Relaxed structures from a DFT study of the reaction Si-O + HBr → Si-Br + H-O of one molecule with one Si-O bond in amorphous La2Si2O7

They can include metastable forms, forms that only their symmetry keeps from distorting, and reference structures, such as a clean host or a free molecule. Many lattices were held, and may come from another functional. Learned potentials proposed many of the starting structures, and made any amorphous part.

A cell of the film with the gas or its products, at a minimum along the reaction's path (1 Br, 1 H, 20 La, 70 O and 20 Si atoms), relaxed in r2SCAN+rVV10:
112
Lattice="11.6534 -0.298 -0.0912 -0.302 11.5676 0.1782 -0.0929 0.1776 11.7196" pbc="T T T"
O 10.621 2.735 0.085
Si 11.414 6.085 0.065
Si 3.053 10.924 0.149
La 6.481 5.531 0.217
O 0.897 7.545 0.203
O 4.825 3.368 0.301
O 0.711 5.038 0.251
O 1.489 2.501 0.457
La 8.251 2.052 0.799
La 9.197 8.675 0.803
Si 0.356 3.564 0.854
O 9.921 10.998 1.268
O 10.475 6.134 1.395
O 5.386 8.007 1.417
La 3.033 7.357 1.476
O 3.709 11.138 1.602
O 6.133 1.399 1.747
Si 5.401 2.83 1.702
O 6.653 3.868 1.996
O 7.421 6.59 2.237
O 3.826 5.482 2.422
O 7.586 9.209 2.425
O 0.224 3.88 2.48
Si 10.04 -0.03 2.616
Si 6.53 7.956 2.575
O 11.05 1.27 2.732
O 8.527 0.482 2.832
O 9.197 3.167 2.827
Si 10.842 6.517 2.941
O 4.368 2.918 2.973
O 10.225 8.028 3.008
O 2.752 9.098 3.017
Si 3.163 10.677 3.055
Si 10.696 2.797 3.235
O 1.72 11.427 3.274
O 0.786 6.938 3.378
Si 4.071 4.448 3.618
La 7.789 4.825 3.816
O 10.264 10.526 3.92
O 10.228 5.449 3.959
La 6.489 0.681 4.098
La 0.575 9.443 4.094
O 6.182 7.95 4.168
O 4.177 11.072 4.228
La 1.849 1.691 4.472
O 2.727 4.092 4.498
O 5.289 4.854 4.609
La 8.612 8.973 4.706
O 11.18 2.819 4.788
La 0.812 5.213 5.19
O 7.203 2.499 5.529
O 8.215 6.72 5.647
O 8.069 11.12 5.724
O 3.567 1.621 5.833
O 10.686 8.474 5.78
O 1.081 10.859 5.913
O 8.828 4.299 6.175
La 5.789 7.033 6.321
O 3.427 6.097 6.506
O 1.297 7.608 6.471
O 5.729 11.176 6.495
La 9.671 1.37 6.569
O 10.742 6.036 6.599
O 3.768 8.671 6.574
Si 9.099 5.835 6.669
O 0.657 1.385 6.805
Si 7.457 3.498 6.799
La 4.1 3.679 6.824
Si 11.387 7.543 6.856
La 3.506 11.042 6.924
Si 7.143 10.652 7.006
O 1.623 3.7 7.07
O 6.332 4.605 7.068
Si 2.836 7.479 7.079
O 7.357 9.059 7.234
Si 0.311 11.293 7.295
O 10.403 10.85 7.533
Si 0.755 2.623 7.909
O 8.112 2.74 8.044
O 10.863 2.772 8.04
O 8.03 -0.017 8.086
O 8.716 6.083 8.205
O 11.255 8.004 8.359
O 1.381 10.866 8.435
O 4.494 1.965 8.66
O 2.811 7.446 8.748
O 5.397 7.233 8.803
Br 0.87 5.369 9.049
O 3.931 4.92 9.108
O 4.728 10.823 9.104
La 8.983 8.346 9.178
O 1.299 2.079 9.321
Si 4.076 6.494 9.407
Si 5.046 0.745 9.551
La 9.438 4.117 9.622
Si 7.935 0.196 9.726
H 1.089 6.378 10.034
La 1.002 9.284 10.137
O 6.552 0.982 10.173
O 9.118 1.12 10.308
La 3.074 3.156 10.497
O 7.592 10.256 10.502
O 10.286 6.35 10.574
La 5.533 8.977 10.616
O 10.471 9.575 10.649
O 3.98 0.739 10.824
La 11.405 0.601 10.98
O 4.129 6.776 11.015
O 7.557 7.664 11.044
O 7.839 4.108 11.177
O 3.292 9.587 11.359
O 1.362 11.214 11.694

A cell of the film with the gas or its products, at a minimum along the reaction's path (1 Br, 1 H, 20 La, 70 O and 20 Si atoms), relaxed in r2SCAN+rVV10:
112
Lattice="11.6534 -0.298 -0.0912 -0.302 11.5676 0.1782 -0.0929 0.1776 11.7196" pbc="T T T"
O 10.659 2.784 0.047
O 4.856 3.379 0.249
La 6.505 5.535 0.183
Si 11.337 6.227 0.151
O 0.726 5.132 0.324
O 1.561 2.606 0.435
O 0.793 7.678 0.403
La 8.273 2.076 0.776
La 9.185 8.74 0.776
Si 0.362 3.539 0.886
O 9.918 11.05 1.227
O 5.384 8.023 1.41
O 10.439 6.022 1.47
La 3.053 7.382 1.485
O 3.685 11.136 1.575
O 6.152 1.408 1.702
Si 5.415 2.838 1.655
O 6.664 3.878 1.965
O 7.416 6.593 2.218
O 3.818 5.485 2.396
O 7.584 9.22 2.412
O 0.215 3.918 2.478
Si 10.05 0.002 2.585
Si 6.533 7.96 2.562
O 11.057 1.309 2.701
O 8.539 0.511 2.818
O 9.194 3.195 2.818
O 4.376 2.918 2.921
Si 10.822 6.509 2.991
O 10.215 8.025 2.98
O 2.754 9.107 3.018
Si 3.175 10.686 3.045
Si 10.687 2.824 3.239
O 1.745 11.443 3.306
O 0.765 6.935 3.425
Si 4.063 4.435 3.578
La 7.77 4.84 3.813
O 10.276 10.543 3.875
O 10.209 5.457 4.024
La 6.486 0.71 4.076
La 0.577 9.449 4.081
O 6.194 7.943 4.156
O 4.229 11.049 4.189
La 1.819 1.699 4.515
O 2.72 4.079 4.456
O 5.278 4.83 4.579
La 8.613 8.989 4.686
O 11.171 2.821 4.787
La 0.833 5.217 5.239
O 7.212 2.517 5.526
O 8.218 6.744 5.65
O 10.681 8.459 5.748
O 8.061 11.128 5.703
O 3.6 1.603 5.789
O 1.069 10.836 5.941
O 8.834 4.32 6.183
La 5.798 7.052 6.325
O 3.414 6.099 6.466
O 1.294 7.617 6.475
O 5.72 11.208 6.481
La 9.673 1.375 6.557
O 10.751 6.038 6.632
O 3.773 8.673 6.553
Si 9.104 5.857 6.669
O 0.651 1.37 6.824
Si 7.465 3.518 6.795
La 4.117 3.681 6.769
Si 11.384 7.553 6.847
La 3.502 11.04 6.919
O 1.657 3.646 6.982
O 6.339 4.63 7.041
Si 7.13 10.67 6.985
Si 2.839 7.48 7.059
O 7.338 9.077 7.216
Si 0.299 11.281 7.324
O 10.383 10.843 7.544
Si 0.761 2.656 7.9
O 8.11 2.761 8.046
O 10.854 2.758 8.012
O 8.025 -0.008 8.069
O 8.717 6.119 8.206
O 11.227 8.046 8.335
O 1.351 10.837 8.477
O 4.494 1.928 8.611
O 2.822 7.446 8.72
O 5.4 7.243 8.806
O 3.982 4.917 9.056
La 8.977 8.407 9.148
O 4.745 10.799 9.083
Br 0.89 5.333 9.242
O 1.307 2.072 9.299
Si 4.071 6.49 9.391
Si 5.048 0.723 9.523
La 9.477 4.147 9.574
Si 7.931 0.216 9.708
O 6.545 0.992 10.147
La 1.006 9.179 10.129
O 9.117 1.141 10.283
La 3.121 3.146 10.414
O 7.597 10.279 10.495
O 10.268 6.487 10.631
La 5.532 8.974 10.601
O 10.482 9.641 10.609
O 3.976 0.714 10.789
La 11.405 0.541 10.858
H 0.966 5.261 11.044
O 4.11 6.763 11.001
O 7.56 7.703 11.039
O 7.888 4.137 11.153
O 3.281 9.566 11.343
O 1.348 11.191 11.664
Si 2.943 11.087 11.84

A cell of the film with the gas or its products, at a minimum along the reaction's path (1 Br, 1 H, 20 La, 70 O and 20 Si atoms), relaxed in r2SCAN+rVV10:
112
Lattice="11.6534 -0.298 -0.0912 -0.302 11.5676 0.1782 -0.0929 0.1776 11.7196" pbc="T T T"
O 10.912 2.807 0.123
La 6.494 5.585 0.239
O 4.927 3.466 0.379
O 1.736 4.574 0.478
O 1.605 2.064 0.623
La 9.185 9.124 0.763
La 8.433 2.107 0.868
Si 0.679 3.341 0.954
O 10.134 0.015 1.056
O 10.937 5.536 1.185
O 5.352 7.991 1.395
La 3.022 7.232 1.499
O 3.697 11.025 1.556
O 6.212 1.421 1.703
Si 5.549 2.884 1.737
O 6.839 3.867 2.018
O 7.391 6.597 2.278
O 10.5 7.841 2.397
O 7.527 9.218 2.429
O 4.059 5.494 2.492
O 0.517 3.569 2.591
Si 11.076 6.342 2.639
Si 6.479 7.956 2.561
Si 10.001 0.05 2.68
O 9.444 3.163 2.785
O 8.512 0.564 2.99
Si 3.092 10.608 2.996
O 4.569 2.948 3.07
O 2.788 9.02 3.075
O 1.608 11.301 3.088
O 0.979 6.827 3.231
O 11.046 1.118 3.393
Si 10.868 2.777 3.38
O 10.095 10.188 3.451
Si 4.21 4.484 3.719
La 7.988 4.844 3.79
O 10.344 5.521 3.806
La 0.531 9.362 3.965
La 6.414 0.727 4.059
O 6.12 7.997 4.159
O 3.979 11.221 4.195
La 2.13 1.639 4.264
O 2.829 4.106 4.531
La 8.485 8.928 4.684
O 5.36 4.95 4.762
O 11.226 3.064 4.924
O 7.231 2.684 5.15
La 0.928 5.315 5.257
O 10.627 8.448 5.607
O 8.156 6.674 5.675
O 1.14 10.987 5.747
O 8.07 11.079 5.712
O 3.675 1.681 5.813
La 9.814 1.356 6.276
O 8.787 4.293 6.345
La 5.672 6.985 6.28
O 3.275 6.134 6.472
O 1.195 7.696 6.52
O 5.767 11.355 6.538
Si 7.38 3.361 6.616
O 10.662 6.075 6.634
O 3.692 8.683 6.671
O 0.874 1.538 6.806
Si 9.025 5.859 6.773
Si 11.256 7.612 6.815
La 3.977 3.689 6.948
La 3.519 11.06 6.888
Si 7.131 10.654 6.997
Si 2.728 7.498 7.142
O 7.21 9.027 7.099
Si 0.42 11.433 7.149
O 1.488 4.002 7.225
O 6.283 4.348 7.223
O 10.493 10.98 7.224
O 7.993 2.297 7.656
Si 0.729 2.773 7.933
O 10.774 2.631 8.04
O 8.634 6.148 8.298
O 11.009 8.168 8.275
O 1.386 10.871 8.324
O 7.818 11.23 8.382
O 4.342 1.91 8.647
O 5.191 7.119 8.713
O 2.601 7.346 8.792
O 4.689 10.786 9.052
O 3.673 4.858 9.192
La 8.784 8.513 9.189
La 8.996 3.741 9.317
O 1.312 2.292 9.357
Si 3.903 6.433 9.438
Si 4.993 0.708 9.487
Si 7.899 0.232 9.748
Br -0.002 5.597 9.78
O 6.509 1.069 9.971
La 0.859 9.339 10.079
O 9.024 1.297 10.234
O 10.425 10.058 10.512
La 5.406 8.954 10.601
La 3.131 3.056 10.674
O 4.022 0.656 10.832
La 11.436 0.728 10.797
O 7.508 10.417 10.778
O 7.325 7.73 10.92
O 4.102 6.747 11.026
O 10.003 7.478 11.05
O 7.878 4.117 11.159
O 3.195 9.515 11.307
H 1.349 5.305 11.456
Si 11.176 6.568 11.57
O 1.333 11.188 11.588
O 0.93 7.622 11.818
Si 2.915 11.032 11.824

A cell of the film after the reaction (1 Br, 1 H, 20 La, 70 O and 20 Si atoms), relaxed in r2SCAN+rVV10:
112
Lattice="11.6534 -0.298 -0.0912 -0.302 11.5676 0.1782 -0.0929 0.1776 11.7196" pbc="T T T"
O 10.903 2.869 0.071
La 6.511 5.567 0.209
O 1.039 7.552 0.18
O 4.876 3.453 0.361
O 1.536 2.05 0.556
O 1.77 4.564 0.673
La 9.237 9.028 0.737
La 8.37 2.041 0.851
Si 0.648 3.336 0.973
O 10.133 0.034 1.05
O 11.023 5.495 1.191
H 2.447 4.662 1.41
O 5.365 7.94 1.403
La 3.039 7.347 1.465
O 3.674 11.063 1.559
O 6.17 1.401 1.69
Si 5.497 2.859 1.715
O 6.773 3.852 2.017
O 7.403 6.558 2.267
O 3.684 5.332 2.381
O 10.479 7.786 2.4
O 7.56 9.182 2.367
Si 6.517 7.934 2.541
O 0.444 3.45 2.621
Si 11.082 6.299 2.642
Si 9.948 0.008 2.669
O 9.369 3.094 2.805
O 8.432 0.468 2.934
O 4.505 2.911 3.042
Si 3.055 10.657 2.993
O 2.789 9.059 3.079
O 1.557 11.315 3.082
O 0.966 6.824 3.278
Si 10.788 2.715 3.426
O 10.079 10.134 3.387
O 10.934 1.057 3.485
Si 4.1 4.442 3.657
La 7.947 4.817 3.782
O 10.331 5.455 3.782
La 0.515 9.338 3.946
La 6.384 0.735 4.073
O 6.163 8.009 4.139
O 3.92 11.283 4.2
La 2.053 1.595 4.337
O 2.794 4.037 4.57
O 5.306 5.031 4.551
La 8.49 8.938 4.673
O 11.164 3.038 4.96
O 7.211 2.61 5.302
La 0.895 5.276 5.253
O 10.63 8.447 5.607
O 8.174 6.706 5.692
O 8.067 11.087 5.689
O 1.084 10.947 5.753
O 3.623 1.651 5.887
La 5.684 6.977 6.248
O 8.796 4.313 6.255
La 9.728 1.379 6.384
O 3.297 6.118 6.455
O 1.215 7.682 6.476
O 5.733 11.239 6.464
O 10.688 6.066 6.611
O 3.711 8.672 6.607
Si 7.384 3.463 6.682
O 0.814 1.509 6.776
Si 9.051 5.85 6.753
Si 11.284 7.602 6.793
La 3.976 3.688 6.943
La 3.498 11.039 6.91
Si 7.132 10.658 6.978
O 6.252 4.53 7.053
Si 2.747 7.494 7.094
O 1.511 3.959 7.226
O 7.276 9.052 7.177
Si 0.368 11.404 7.155
O 10.445 10.966 7.28
O 7.979 2.557 7.861
Si 0.742 2.73 7.921
O 10.8 2.637 8.068
O 8.697 6.086 8.299
O 11.066 8.14 8.261
O 1.362 10.87 8.32
O 7.767 11.449 8.279
O 4.429 2.023 8.699
O 5.234 7.184 8.705
O 2.642 7.388 8.749
O 3.734 4.909 9.146
O 4.693 10.87 9.058
La 8.855 8.454 9.192
O 1.341 2.205 9.319
Si 3.94 6.482 9.41
Si 5.005 0.781 9.533
La 9.217 3.833 9.478
Si 7.911 0.265 9.709
Br 0.314 5.547 9.848
O 6.52 1.05 10.092
La 0.906 9.315 10.066
O 9.052 1.29 10.235
O 10.459 9.974 10.533
La 3.057 3.163 10.636
La 5.463 8.978 10.556
O 7.572 10.376 10.611
O 3.973 0.731 10.829
La 11.442 0.696 10.8
O 4.124 6.789 11.001
O 10.077 7.313 10.99
O 7.383 7.735 10.968
O 7.876 4.108 11.197
O 3.267 9.564 11.293
Si 11.31 6.501 11.569
O 1.333 11.153 11.589
Si 2.921 11.071 11.813

A cell of the film after the reaction (1 Br, 1 H, 20 La, 70 O and 20 Si atoms), relaxed in r2SCAN+rVV10:
112
Lattice="11.6534 -0.298 -0.0912 -0.302 11.5676 0.1782 -0.0929 0.1776 11.7196" pbc="T T T"
La 8.087 1.778 0.334
La 6.549 5.513 0.287
O 4.938 3.462 0.43
O 0.882 2.05 0.492
Si 11.409 3.027 0.503
La 9.264 8.606 0.817
O 9.934 11.097 1.012
O 10.7 6.129 1.248
H 1.031 1.528 1.307
O 5.417 8.032 1.385
O 3.682 10.984 1.508
La 3.107 7.305 1.632
O 6.044 1.324 1.68
Si 5.599 2.856 1.765
Br 2.043 4.268 1.837
O 10.639 3.371 1.903
O 7.014 3.685 1.98
O 7.467 6.581 2.273
O 7.608 9.196 2.339
Si 10.043 0.01 2.378
O 8.568 0.672 2.484
Si 6.545 7.945 2.559
O 4.415 5.717 2.665
O 11.187 1.129 2.838
Si 11.02 6.486 2.821
O 10.275 7.926 2.931
Si 3.112 10.771 3
O 1.642 11.513 3.071
O 4.779 3.055 3.176
O 2.802 9.186 3.199
O 0.938 7.067 3.278
Si 10.771 2.623 3.382
O 10.101 10.391 3.575
Si 4.527 4.607 3.819
La 8.084 4.735 3.814
O 10.465 5.364 3.821
O 4.295 -0.048 3.941
La 6.564 0.822 4.034
La 0.525 9.582 4.043
O 6.194 8.038 4.148
O 9.415 2.654 4.23
La 2.274 1.796 4.364
O 0.377 3.31 4.409
La 8.603 8.933 4.602
O 3.197 4.236 4.702
O 5.781 5.007 4.76
La 1.153 5.347 5.153
O 8.301 6.682 5.509
O 8.082 11.175 5.562
O 10.719 8.491 5.683
O 7.001 2.489 5.764
O 1.025 11.031 5.925
O 3.631 1.69 6.08
O 5.656 10.917 6.125
O 8.724 4.321 6.268
La 5.844 7.027 6.325
O 3.485 6.149 6.539
O 1.336 7.642 6.484
La 9.525 1.549 6.569
Si 9.125 5.864 6.626
O 10.774 6.033 6.575
Si 7.088 10.611 6.749
O 3.784 8.69 6.789
O 0.753 1.636 6.855
Si 7.335 3.56 6.947
Si -0.255 7.863 6.872
La 3.48 11.036 6.888
La 4.065 3.724 7.092
O 7.423 9.053 7.057
O 1.596 4.068 7.17
Si 2.841 7.474 7.181
O 6.253 4.669 7.344
Si 0.323 11.548 7.328
O 10.409 11.159 7.638
O 7.711 0.067 7.816
Si 0.736 2.926 7.916
O 10.818 3.003 7.969
O 8.662 6.208 8.117
O 8.072 2.811 8.162
O 11.224 8.092 8.252
O 1.284 10.993 8.52
O 2.623 7.305 8.829
O 4.482 2.16 8.925
O 5.227 7.142 8.877
O 4.594 10.936 9.01
La 8.956 8.341 9.135
O 3.643 4.869 9.312
Si 7.729 0.043 9.445
O 1.265 2.434 9.369
Si 3.917 6.436 9.549
Si 4.919 0.779 9.599
La 9.466 4.274 9.561
O 8.994 0.808 10.001
La 1.01 9.087 10.078
O 7.411 10.073 10.086
O 6.47 0.844 10.197
La 11.248 0.316 10.425
O 10.377 6.535 10.396
La 5.473 8.874 10.639
O 10.458 9.488 10.596
O 3.834 0.715 10.843
La 3.009 3.168 10.76
O 7.837 4.112 11.089
O 4.102 6.735 11.138
O 7.591 7.631 11.088
O 3.238 9.522 11.242
O 10.21 2.539 11.259
O 0.052 4.818 11.393
Si -0.245 6.435 11.642
O 1.099 7.32 11.728
O 1.253 11.08 11.66
Si 2.847 10.998 11.808

A cell of the film after the gas was taken out (20 La, 70 O and 20 Si atoms), relaxed in r2SCAN+rVV10:
110
Lattice="11.6534 -0.298 -0.0912 -0.302 11.5676 0.1782 -0.0929 0.1776 11.7196" pbc="T T T"
Si 2.995 10.814 0.145
La 6.669 5.555 0.18
La 8.324 1.879 0.411
O 4.899 3.642 0.429
O 0.716 4.802 0.372
O 1.15 2.262 0.514
Si -0.03 3.352 0.592
O 10.228 0.082 0.834
La 9.243 8.724 0.845
O 10.566 6.252 1.114
O 5.364 7.872 1.387
O 6.106 1.407 1.568
La 3.026 7.37 1.62
O 3.672 10.824 1.608
Si 5.633 2.93 1.675
O 10.617 3.107 1.82
O 7.047 3.754 1.91
O 7.472 6.604 2.251
O 7.486 9.244 2.264
Si 10.061 0.142 2.459
Si 6.518 7.935 2.53
O 8.577 0.771 2.667
Si 10.904 6.459 2.722
O 4.727 3.09 3.038
O 3.414 5.541 2.959
O 10.135 7.854 2.981
O 0.832 7.065 3.123
Si 3.072 10.665 3.099
O 1.587 11.347 3.147
O 10.039 10.251 3.236
O 11.179 1.056 3.269
Si 10.888 2.683 3.398
O 2.801 9.081 3.351
O 10.419 5.257 3.645
Si 4.33 4.518 3.825
La 8.062 4.712 3.811
La 6.48 0.788 3.971
O 0.685 3.483 3.979
La 0.456 9.49 4.045
O 6.159 8.087 4.114
O 3.936 11.499 4.174
O 9.648 2.817 4.392
O 5.664 5.201 4.412
La 2.138 1.618 4.471
La 8.535 8.956 4.562
O 3.275 3.907 4.904
La 1.393 5.41 4.943
O 8.228 6.704 5.433
O 7.023 2.6 5.48
O 8.004 11.158 5.547
O 10.626 8.524 5.718
O 0.989 10.966 5.944
La 5.756 7.001 6.24
O 5.606 11.074 6.244
O 3.444 1.563 6.29
O 8.65 4.398 6.334
O 1.284 7.669 6.432
La 9.484 1.515 6.508
O 3.39 6.125 6.488
O 10.699 6.06 6.532
Si 9.051 5.956 6.602
O 0.577 1.612 6.753
Si 7.239 3.553 6.794
Si 11.347 7.563 6.774
O 3.767 8.653 6.76
Si 7.037 10.638 6.784
O 1.436 4.074 6.995
O 6.086 4.624 7.102
Si 2.781 7.465 7.148
O 7.312 9.061 7.05
La 3.443 11.002 7.055
La 3.876 3.633 7.249
Si 0.231 11.512 7.3
O 10.316 11.043 7.542
Si 0.657 2.93 7.808
O 7.795 -0.003 7.886
O 7.879 2.725 8.006
O 10.741 2.926 7.96
O 8.586 6.388 8.073
O 11.217 8.095 8.257
O 1.188 11.077 8.547
O 2.574 7.329 8.795
O 5.181 7.104 8.883
O 4.498 2.154 9.044
La 8.965 8.55 9.048
O 1.354 2.479 9.2
O 4.674 10.949 9.152
La 9.375 4.284 9.368
O 3.509 4.889 9.352
Si 7.826 0.124 9.521
Si 3.841 6.448 9.559
Si 5.014 0.81 9.728
O 9.111 0.928 10.001
La 0.996 9.148 10.081
O 6.58 0.953 10.246
O 10.724 6.08 10.25
O 7.468 10.174 10.254
La 11.419 0.53 10.53
La 5.479 8.876 10.594
O 10.457 9.514 10.658
La 2.954 3.136 10.847
O 3.959 0.724 11.004
O 10.478 2.901 11.044
O 7.854 4.105 11.026
O 7.716 7.671 11.022
O 4.025 6.787 11.133
O 3.278 9.544 11.223
Si -0.115 6.409 11.701
O 1.316 11.114 11.654
O 1.049 7.533 11.806

A cell of the film after the reaction (1 Br, 1 H, 20 La, 70 O and 20 Si atoms), relaxed in r2SCAN+rVV10:
112
Lattice="11.8269 -0.1896 -0.4347 -0.1991 11.0832 0.3887 -0.4164 0.3654 11.9932" pbc="T T T"
Si 11.642 5.061 -0.239
La 5.899 4.325 0.12
O 10.462 5.827 0.528
O 3.421 3.78 0.626
O 0.622 4.034 0.907
O 4.872 6.537 0.917
La 11.535 1.159 1.287
La 7.797 10.01 1.267
Si 2.136 3.929 1.595
O 1.647 0.049 1.74
La 3.965 1.294 1.722
O 6.556 2.652 1.706
O 9.879 8.362 1.671
O 8.779 1.024 1.754
O 7.1 7.769 1.855
O 1.094 8.435 2.078
O 1.914 2.434 2.232
Si 5.825 6.871 2.211
La 8.871 6.149 2.298
Si 7.919 2.186 2.483
O 6.365 5.396 2.61
O 3.411 9.79 2.639
O 9 3.5 2.663
O 5.893 10.267 2.691
O 2.167 4.973 2.839
Si 1.752 9.723 2.82
O 10.963 10.393 3.088
O 4.855 7.669 3.21
Si 10.122 8.995 3.152
O 11.443 2.426 3.318
Si 4.775 9.289 3.359
O 10.876 5.11 3.463
O 4.202 2.539 3.597
O 8.627 9.437 3.611
Si 10.354 3.564 3.67
La 1.062 6.808 3.843
O 7.46 1.845 4.019
O 10.851 7.934 4.156
O 1.563 9.481 4.428
La 5.906 3.892 4.497
La 2.087 3.055 4.594
O 8.41 6.312 4.712
O 4.846 9.542 4.936
La 7.127 10.535 4.994
O 9.911 3.484 5.22
O 3.751 4.462 5.628
La 11.152 10.36 5.572
O 2.845 7.025 5.665
O 1.188 5.111 5.795
Br 4.675 1.073 5.902
Si 7.567 6.816 6.017
La 10.476 5.624 6.074
O 6.104 6.099 6.091
O 9.058 10.94 6.195
Si 2.696 5.535 6.303
O 7.316 8.423 6.287
La 2.99 9.28 6.321
O 11.542 1.22 6.602
O 7.205 3.471 6.572
La 9.162 1.939 6.876
H 4.479 3.721 6.931
O 2.118 2.48 6.963
O 8.58 6.396 7.281
O 10.619 8.903 7.288
O 1.499 10.856 7.276
O 7.141 0.247 7.42
Si 1.24 1.228 7.515
O 4.891 3.315 7.759
O 3.021 5.465 7.901
Si 6.49 3.674 7.991
O 10.209 3.919 8.076
La 5.105 7.053 8.055
O 4.835 9.682 8.092
Si 5.4 11.166 8.114
La 8.451 9.426 8.217
O -0.125 6.816 8.375
O 2.83 8.234 8.418
Si 11.174 8.038 8.529
O 9.729 0.286 8.755
O 6.443 5.074 8.778
O 4.914 0.793 9.042
O 7.342 2.609 8.974
O 1.688 1.158 9.089
La 2.86 3.243 9.108
Si 11.227 3.698 9.309
O 6.986 7.8 9.336
O 0.919 4.38 9.603
La 8.507 5.737 9.629
O 9.91 7.818 9.565
La 1.816 6.675 9.782
La 2.596 10.142 9.849
O 11.292 2.168 9.857
O 0.472 8.956 9.894
Si 10.273 0.908 10.112
O 4.309 6.446 10.415
O 10.518 4.625 10.493
Si 5.027 1.323 10.615
Si 7.64 2.399 10.597
O 4.702 2.905 10.631
O 9.053 1.692 10.908
Si 6.976 8.088 10.953
O 6.592 1.192 11.097
O 7.542 3.844 11.248
O 5.476 8.72 11.297
O 8.066 9.232 11.255
O 3.961 0.486 11.442
O 2.833 8.421 11.381
Si 4.226 7.672 11.495
O 7.207 6.61 11.604
O 10.687 11.027 11.637
O 0.411 6.753 11.709
La 10.898 8.613 11.736

A cell of the film after the reaction (1 Br, 1 H, 20 La, 70 O and 20 Si atoms), relaxed in r2SCAN+rVV10:
112
Lattice="11.8146 0.2902 0.0813 0.3112 12.132 0.1225 0.0809 0.1179 11.0929" pbc="T T T"
La 9.021 1.141 0.089
Si 0.468 2.626 0.079
O 7.013 2.648 0.145
O 4.058 8.637 0.312
O 6.723 8.429 0.429
La 8.574 6.9 0.503
Si 5.338 7.594 0.605
O 11.066 2.046 0.722
O 10.145 8.771 0.73
O 10.858 11.306 0.77
La 3.364 3.16 1.093
Si 3.538 10.055 1.071
O 0.993 3.708 1.166
La 0.679 5.987 1.38
O 7.789 11.786 1.444
O 4.875 10.782 1.588
Si 6.973 3.348 1.657
O 7.414 4.918 1.663
O 5.466 2.949 2.12
O 3.231 5.39 2.089
O 5.206 7.247 2.204
La 0.165 0.236 2.31
O 2.626 9.575 2.35
O 7.999 2.504 2.59
La 9.525 10.352 2.6
La 5.716 0.518 2.676
O 2.938 1.358 2.743
O 10.536 5.32 2.673
O 8.434 7.797 2.841
Si 4.263 6.171 3.037
O 0.845 7.569 2.997
Si 1.366 9.049 3.346
O 11.914 10.33 3.335
O 10.146 12.376 3.347
O 6.883 9.956 3.47
O 11.18 2.646 3.574
Si 10.819 4.184 3.763
O 5.338 5.213 3.87
La 7.935 5.616 3.88
Si 7.608 8.627 3.995
Si 2.792 0.562 4.156
O 3.612 7.119 4.151
La 4.647 9.343 4.183
H 11.514 7.67 4.353
O 4.382 11.69 4.394
O 1.69 11.928 4.384
La 9.069 1.735 4.642
Br 1.162 4.64 4.563
O 6.682 0.708 4.712
O 6.685 7.614 4.79
O 2.086 9.11 4.814
O 9.628 4.256 4.875
O 8.891 9.282 4.888
O 10.972 7.529 5.177
O 4.635 3.183 5.327
Si 5.365 4.624 5.413
O 2.725 1.51 5.501
O 6.945 4.395 5.708
Si 9.866 8.459 5.9
Si 6.392 0.526 6.284
La 2.754 7.116 6.306
La 0.983 10.581 6.335
Si 3.887 2.218 6.369
O 4.592 5.511 6.507
O 4.646 9.157 6.582
O 8.961 7.379 6.73
O 10.866 12.306 6.708
O 4.984 1.11 6.888
O 7.764 1.162 6.895
O 6.669 11.055 6.87
O 10.428 2.717 7.012
O 10.482 9.498 6.957
La 0.776 3.529 7.358
O 1.335 8.476 7.485
La 8.428 3.891 7.615
Si 5.736 9.822 7.569
Si 10.887 1.322 7.72
O 3.158 2.837 7.661
O 6.994 8.795 7.931
O 0.64 1.247 7.982
O 1.446 5.674 8.044
O 2.429 11.054 8.007
La 9.076 11.27 7.983
Si 7.976 7.487 8.067
O 10.55 5.259 8.225
O 7.284 6.048 8.213
O 3.508 7.016 8.713
La 11.331 7.669 8.674
O 6.392 3.188 8.763
La 5.162 5.22 8.874
O 9.967 0.892 8.973
O 5.131 10.379 8.964
La 2.854 0.682 9.103
O 8.957 7.788 9.316
La 2.582 9.254 9.328
Si 2.336 6.062 9.38
O 7.076 0.718 9.656
O 11.665 9.826 9.725
Si 10.502 4.736 9.774
O 9.202 3.825 9.942
O 11.89 3.821 9.879
Si 6.257 2.091 9.951
O 3.012 4.807 10.114
O 9.116 10.651 10.203
O 1.408 7.043 10.294
O 4.738 1.802 10.441
O 10.698 6.004 10.773
O 5.525 6.41 10.803
O 1.843 1.832 10.864
Si 10.575 10.176 10.853
La 6.702 10.778 10.859
O 2.789 10.976 11.056
